{"compound": "isolated Ag adatom at the B-type step (triangular microfacet) on Pd(111)", "method": "transition-state theory on PBEsol", "remark": "the same calculation in r2SCAN+rVV10 missed its lab check on barriers; the program warned about an electronic state", "per-path rate constant for adatom hopping on the terrace at 25 °C [s⁻¹]": 5.1e+10}
{"compound": "isolated Zr adatom at the A step of stepped Ir(111) (square microfacet)", "method": "transition-state theory on r2SCAN+rVV10", "remark": "this method missed its lab check on barriers", "per-path rate constant for adatom hopping on the terrace at 25 °C [s⁻¹]": 610000, "per-path rate constant for adatom hopping on the terrace at 100 °C [s⁻¹]": 1.3e+07, "per-path rate constant for adatom hopping on the terrace at 250 °C [s⁻¹]": 4.3e+08, "per-path rate constant for adatom hopping on the terrace at 400 °C [s⁻¹]": 3e+09}